Within SevenNet-0 (machine-learned potential), AlTe (aluminum monotelluride) (Fm-3m, No. 225) is found to have a formation enthalpy of -0.16 eV per atom.
SnAlPd2 (P2_1/c, No. 14) (2 + 2 superlattice) was studied in DFT (PBEsol), where its ΘD (elastic) equals 312.5 K.
TiCu4GeS6 (Cm, No. 8) was studied in DFT (r2SCAN), where its formation enthalpy equals -0.66 eV per atom.
Within r2SCAN+SOC, AlAuPt (Cmmm, No. 65) (1 + 1 superlattice) is found to have an average volume per atom of 15.5 Å^3/atom.